Calculated properties

formula	space group	theory	remark	result	lab value
monoclinic KMgNiCl6	C2, no. 5	r2SCAN+U+rVV10	-	largest spin moment within a sphere 1.19 μB	-
hexagonal V4GaAlN2	P-6m2, no. 187	r2SCAN	-	nearest neighbours (V–N) 2.00 Å; nearest neighbours (V–Ga) 2.69 Å; nearest neighbours (V–Al) 2.73 Å	-
trigonal BiFeSbO6	P312, no. 149	r2SCAN+U	-	mean interband ε2 from 800 to 2500 nm 6.7	-
CsNdZnTe3	Cmcm	r2SCAN+rVV10	4f levels left out	energy above hull 0.0 meV/atom; density 5.42 g/cm³; formation energy with spin-orbit coupling -1.297 eV/atom	density = 5.45 g/cm³ (orthorhombic, 153 K, calculated from X-ray cell)